Computed values

## Ba4OF6 in P42/nmc, (101) surface
r²SCAN results
specific surface energy: 0.45 J/m2

## La2MgRu2 in C2/c, (11-1) surface
r²SCAN results
specific surface energy: 0.99 J/m2